DFT results

crystal	space group	theory	remark	result
ordered GaP₀.₂₅As₀.₇₅	P3m1, #156	PBE	-	lattice parameter a 4.008 Å; c 13.21 Å; density 4.830 g/cc; mean nearest-neighbour distance 2.447 Å; minimum first-shell coordination distance d_min of Ga 2.399 Å; longest Ga–X distance (X = first-shell neighbor) 2.496 Å
MoTaSe₃Te	P3m1, #156	PBEsol	doubtful: it includes the strain energy of another functional's geometry	formation energy from the elements -0.61 eV/atom
NiCo₆Rh	Pm, #6	PET-OMat-S (machine-learned potential)	-	arithmetic mean of the Voigt and Reuss shear moduli 95.71 GPa; Young's modulus E in the Hill approximation 237.5 GPa
ordered Cd₀.₅Mg₀.₅S₀.₅Se₀.₅	Pmm2, #25	r2SCAN	-	lattice parameter a 4.175 Å; lattice constant b 4.194 Å; c 5.871 Å; density 4.003 g/cc; mean nearest-neighbour distance 2.515 Å